Computed values

O₅PTa (Cc) by r²SCAN -> ΔEf -2.79 eV atom⁻¹